* the gas-phase reaction PHMe2 → PMe2 + H: ωB97M(2)//PBE0-D3(BJ) enthalpy of bond dissociation at 298 K 336.5 kJ/mol
* gas-phase reaction BMe3(NMe3) → BMe3 + NMe3: ωB97M(2)//PBE0-D3(BJ) (remark: this method missed its lab check) enthalpy of bond dissociation at 298 K 75.8 kJ/mol
* the gas-phase reaction InHI2 → InI2 + H: ωB97M(2)//PBE0-D3(BJ) (remark: not checked against measurements) enthalpy of bond dissociation at 298 K 269.4 kJ/mol
* gas-phase reaction ZnCl(NiPr2) → ZnCl + NiPr2: PBE0-D3(BJ) (remark: not checked against measurements) enthalpy of bond dissociation at 298 K 278.2 kJ/mol, entropy change of the reaction at 298 K and 1 bar 164 J/(mol K)
* gas-phase reaction ZnMe(hfac) → ZnMe + hfac, hfac: hexafluoroacetylacetonato: r2SCAN-D4//PBE0-D3(BJ) (remark: not checked against measurements) enthalpy of bond dissociation at 298 K 426.8 kJ/mol
* the gas-phase reaction CH2Br2 → CHBr2 + H: r2SCAN-D4//PBE0-D3(BJ) enthalpy of bond dissociation at 298 K 383.8 kJ/mol
* gas-phase reaction AlMe2(iPr) → AlMe2 + iPr: r2SCAN-D4//PBE0-D3(BJ) (remark: not checked against measurements) enthalpy of bond dissociation at 298 K 267.9 kJ/mol
* gas-phase reaction Si(CH2Ph)(OMe)3 → Si(OMe)3 + CH2Ph: r2SCAN-D4//PBE0-D3(BJ) enthalpy of bond dissociation at 298 K 317.1 kJ/mol
* gas-phase reaction AlCl2(OSiH3) → AlCl2 + OSiH3: ωB97M(2)//PBE0-D3(BJ) (remark: not checked against measurements) enthalpy of bond dissociation at 298 K 552.6 kJ/mol
* gas-phase reaction Pt(CO)3(SMe2) → Pt(CO)2(SMe2) + CO: ωB97M(2)//PBE0-D3(BJ) (remark: not checked against measurements) enthalpy of bond dissociation at 298 K 62.2 kJ/mol
* gas-phase reaction NbF5(CO) → NbF5 + CO: r2SCAN-D4//PBE0-D3(BJ) (remark: not checked against measurements) enthalpy of bond dissociation at 298 K 32.6 kJ/mol
* gas-phase reaction GeH3(SH) → GeH3 + SH: ωB97M-V//PBE0-D3(BJ) (remark: not checked against measurements) enthalpy of bond dissociation at 298 K 322.1 kJ/mol, Gibbs free energy of reaction at 298 K and 1 bar 281 kJ/mol, Gibbs free energy of reaction at 500 K and 1 bar 253 kJ/mol, Gibbs free energy of reaction at 700 K and 1 bar 225 kJ/mol
* the gas-phase reaction InF3(NH3) → InF3 + NH3: ωB97M-V//PBE0-D3(BJ) (remark: this method missed its lab check) enthalpy of bond dissociation at 298 K 138.0 kJ/mol, Gibbs free energy of reaction at 298 K and 1 bar 99 kJ/mol, Gibbs free energy of reaction at 500 K and 1 bar 72 kJ/mol, Gibbs free energy of reaction at 700 K and 1 bar 44 kJ/mol
* gas-phase reaction GaEt3(PH3) → GaEt3 + PH3: CCSD(T)//PBE0-D3(BJ) enthalpy of bond dissociation at 298 K 33.9 kJ/mol
* gas-phase reaction GeH3(NHtBu) → GeH3 + NHtBu: ωB97M-V//PBE0-D3(BJ) (remark: not checked against measurements) enthalpy of bond dissociation at 298 K 320.8 kJ/mol, Gibbs free energy of reaction at 298 K and 1 bar 269 kJ/mol, Gibbs free energy of reaction at 500 K and 1 bar 234 kJ/mol, Gibbs free energy of reaction at 700 K and 1 bar 198 kJ/mol
* gas-phase reaction SiH3(iPr) → SiH3 + iPr: r2SCAN-D4//PBE0-D3(BJ) enthalpy of bond dissociation at 298 K 302.9 kJ/mol
* gas-phase reaction Sc(OEt)3 → Sc(OEt)2 + OEt: r2SCAN-D4//PBE0-D3(BJ) (remark: not checked against measurements) enthalpy of bond dissociation at 298 K 448.5 kJ/mol
* gas-phase reaction InHCl2 → InCl2 + H: ωB97M-V//PBE0-D3(BJ) (remark: not checked against measurements) enthalpy of bond dissociation at 298 K 287.1 kJ/mol, Gibbs free energy of reaction at 298 K and 1 bar 253 kJ/mol, Gibbs free energy of reaction at 500 K and 1 bar 230 kJ/mol, Gibbs free energy of reaction at 700 K and 1 bar 206 kJ/mol
* gas-phase reaction YCl2(NHMe) → YCl2 + NHMe: ωB97M(2)//PBE0-D3(BJ) (remark: not checked against measurements) enthalpy of bond dissociation at 298 K 386.5 kJ/mol
* gas-phase reaction TeH(SMe) → TeH + SMe: ωB97M(2)//PBE0-D3(BJ) (remark: not checked against measurements; spin-orbit coupling is treated only roughly) enthalpy of bond dissociation at 298 K 204.4 kJ/mol
* the gas-phase reaction NbCl5(thf) → NbCl5 + THF, thf: tetrahydrofuran: r2SCAN-D4//PBE0-D3(BJ) (remark: not checked against measurements) enthalpy of bond dissociation at 298 K 88.6 kJ/mol
* gas-phase reaction AlCl2(OEt) → AlCl(OEt) + Cl: ωB97M(2)//PBE0-D3(BJ) (remark: not checked against measurements) enthalpy of bond dissociation at 298 K 485.6 kJ/mol
* gas-phase reaction PdCl2(cod) → PdCl(cod) + Cl, cod: 1,5-cyclooctadiene: ωB97M-V//PBE0-D3(BJ) (remark: not checked against measurements) enthalpy of bond dissociation at 298 K 277.7 kJ/mol, Gibbs free energy of reaction at 298 K and 1 bar 231 kJ/mol, Gibbs free energy of reaction at 500 K and 1 bar 200 kJ/mol, Gibbs free energy of reaction at 700 K and 1 bar 169 kJ/mol
* the gas-phase reaction BMe3 → BMe2 + Me: PBE0-D3(BJ) (remark: not checked against measurements) enthalpy of bond dissociation at 298 K 420.7 kJ/mol, entropy change of the reaction at 298 K and 1 bar 164 J/(mol K)